Calculated properties

La2O2Te(103) slab (I4/mmm)
functional: r²SCAN+rVV10
E_surf: 0.84 J/m2

cristobalite-like GeSe2(100) slab (I-42d)
functional: r²SCAN+rVV10
E_surf: 0.49 J/m2

CaSn2N2 (P-3m1), (0001) surface
functional: r²SCAN+rVV10
E_surf: 0.19 J/m2

AuLa(010) slab (Cmcm)
functional: r²SCAN
E_surf: 0.78 J/m2